DFT results

Task: estimate the DD-PBE0 on HSE06 geometries result for the yttrium-aluminum pair (Y_Hf–Al_Zr) in HZO (space group Pc) (polar orthorhombic phase, Hf and Zr in alternate (001) planes, charge -1, spin 1/2, about C1 symmetry, nucleus: Zr with 7 O at 2.02 to 2.40 Å, 2.4 Å from the atom with the most spin) (remark: this charge is never the stable one; the isotropic part lacks core polarization).
Answer: ⁹¹Zr anisotropic hyperfine coupling constant b (A∥ = a + 2b) -0.23 MHz

Q: What does r²SCAN on HSE06 geometries give for B on Al's site next to Ge on Al's site in wurtzite AlN (space group P63mc) (charge 0, spin 1/2, about C1 symmetry, nucleus: Al with 4 N at 1.88 to 1.90 Å, 6.12 Å from the atom with the most spin) (remark: this charge is never the stable one)?
A: The aluminum-27 nuclear quadrupole coupling eQV_zz/h is 2.14 MHz and the spin density integrated over the atom's Voronoi cell is 0.012 electrons.

Task: estimate the DD-PBE0 on HSE06 geometries result for Cr on Ge's site in diamond-cubic Ge (space group Fd-3m) (at the measured lattice, charge 0, spin 1, about Td symmetry, nucleus: Ge with 4 Ge at 2.45 Å, 6.21 Å from the atom with the most spin, mean of 12 alike) (remark: may be spin-contaminated).
Answer: spin density integrated over the atom's Voronoi cell -0.014 electrons

Q: What does PBEsol on HSE06 geometries give for bismuth at the hafnium position (Bi_Hf) in monoclinic hafnium oxide (charge 0, spin 1/2, about C1 symmetry, nucleus: Bi with 7 O at 2.12 to 2.41 Å, part of the defect and with the most spin) (remark: this charge is never the stable one; the isotropic part lacks core polarization)?
A: The isotropic ²⁰⁹Bi hyperfine coupling a is 25305 MHz and the anisotropic ²⁰⁹Bi hyperfine constant b (A∥ = a + 2b) is 21.1 MHz.

Task: estimate the r²SCAN+rVV10 result for gold at the germanium position (Au_Ge) in cristobalite-like germanium diselenide (space group I-42d).
Answer: dNN(Au–Se) at q = -1 2.50 Å, off-center distance of the Au dopant, charge state -1 0.04 Å, dNN(Au–Se) at q = -2 2.53 Å, off-center distance of the Au dopant, charge state -2 0.09 Å, dNN(Au–Se) at q = -3 2.45 Å and off-center distance of the Au dopant, charge state -3 0.81 Å

Task: estimate the r²SCAN+rVV10 result for the band of the twist of NH2 bonded to Hf and Si (one mode per cell) at the reacting site after the step N-H* + HfCl4 → N-HfCl3* + HCl on Si(100)-(2×1):H,NH2 (one of each per dimer, NH2 at the same end of every dimer in a row) (1.2 nm² surface cell) (remark: not checked against measurements; the product may have lower forms).
Answer: infrared intensity I⊥ (per cell, field perpendicular to the surface plane) 0.0 km/mol

Q: What does optB88-vdW//rev-vdW-DF2 give for the dissociation of adsorbed SiH3CH3 into adsorbed SiH2CH3 and H on CH3-precovered Co/Si-terminated CoSi(100) (6.8 CH3/nm²) (supercell area of 1.17 nm²) (remark: not checked against measurements; the layer rearranges into a higher form than its reference, and a lower one may exist)?
A: The reaction energy with each species adsorbed separately is -0.14 eV.

Task: estimate the DD-PBE0 on HSE06 geometries result for Si on Zr's site next to a vacancy of O in monoclinic ZrO2 (space group P21/c) (charge -1, spin 1/2, on the O site with 3 Zr at a mean 2.09 Å, about C1 symmetry, nucleus: Si with 2 O at 1.69 to 1.72 Å and 1 Zr at 2.77 Å, part of the defect and with the most spin) (remark: the isotropic part lacks core polarization).
Answer: isotropic part of the ²⁹Si hyperfine tensor -689 MHz and ²⁹Si dipolar hyperfine coupling T (A∥ = a_iso + 2T) -59.4 MHz

Q: What does RPBE give for a single Pd atom adsorbed at the B step edge (triangular microfacet) of Ag(111)?
A: The total-energy difference, adatom at the base of the step minus adatom on the terrace is -0.586 eV.

Q: What does r²SCAN molecular dynamics give for the recoil ejection of Al from the surface of initially adsorbate-free Al(110) slab with O added at an areal density of 8.9 nm⁻² (outward normal kick, Al site with 2 Al-Al and 4 Al-O bonds to the surface, 0.49 Å down from the uppermost atom, 0.90 nm² surface cell at 0 K) (remark: this method missed its lab check on differences between elements' cohesive energies)?
A: The recoil energy at the ejection threshold is 14.8 eV and the threshold recoil energy as a multiple of the removal energy without relaxation is 1.12.

Q: What does HSE06 on r²SCAN geometries give for a Ga atom (bonded to 4 O; 2.72 Å from the defect) at an O vacancy holding two H (charge +2; as one H on metal and a hydroxyl; the missing O was bonded to 3 Ga; nearest metals Ga at 1.9 Å, Ga at 2.3 Å, Ga at 2.5 Å, Ga at 2.7 Å and Ga at 2.9 Å) in a-Ga2O3 (remark: such values missed their lab check; a learned potential made the glass)?
A: The ⁷¹Ga quadrupole coupling constant (C_Q) is 9.5 MHz.

Q: What does PBEsol on rescaled r²SCAN geometries give for a free-standing 2.86 nm thick (001) film of Ru2Al3 (space group I4/mmm) (20 atomic layers, both faces Al-terminated and cut 1.26 Å above the next Ru layer, 300 K, current along [110]) (remark: not checked against measurements)?
A: The ballistic conductance normalised to width is 18.3 G₀/nm, the ballistic conductance normalised to cross-sectional area is 0.498 ×10¹⁵ S/m², the Sharvin conductance per unit area relative to the bulk value is 0.961 and the σ/σ_bulk in the constant relaxation time approximation with τ = τ_bulk is 1.01.

Q: What does r²SCAN with semicore states give for an O atom (bonded to 2 In and 1 Ga at 1.83 to 2.07 Å) in a-InGaZnO4 (cooling rate 3 K/ps) (non-defective cell, melt-quench realization 6) (remark: such values missed their lab check; a learned potential made the glass)?
A: The ¹⁷O quadrupolar coupling constant C_Q is 5.45 MHz.

Q: What does r²SCAN with HSE06 band edges give for Sb on Zn's site in MgZn7Se8 (space group F-43m) (an ordered alloy, on the 4b site with 4 Se neighbours at a mean 2.47 Å) (remark: such peaks were too low in GaN)?
A: The luminescence band maximum for radiative capture of a hole by the defect with charge 0 is 1.35 eV.

Q: What does rev-vdW-DF2 give for an ordered monolayer of the phosphonic acid C18H39O3P (R-PO(OH)2 → RPO3* + H2, R = octadecyl) on unmodified ruthenium (0001) (1-molecule cell, 3.97 molecules/nm²)?
A: The no. of gauche bonds in tails is 0 per cell, the average number of molecule–surface bonds is 3 per molecule and the bond length ⟨r(O_mol–Ru_surf)⟩ is 2.05 Å.

Q: What does DFT-r2SCAN give for an In atom (bonded to 5 O; 3.37 Å from the defect) at interstitial H (charge -1; as H on metal; nearest metals Zn at 1.7 Å, Zn at 1.8 Å, Zn at 2.9 Å, Zn at 2.9 Å and In at 3.1 Å) in amorphous In-Ga-Zn-O (In:Ga:Zn = 5:1:6) (remark: not checked against measurements; a learned potential made the glass; usually not the lowest form at this charge; without the cell's charged background, about 0.2 eV higher per unit of positive charge; with the core hole its sign may differ)?
A: The In 1s XPS binding energy shift (initial-state approximation) referenced to the mean of all In sites in the defect-free film is 0.07 eV and the In 1s binding energy shift without final-state effects, relative to the same atom in the absence of the defect is 0.17 eV.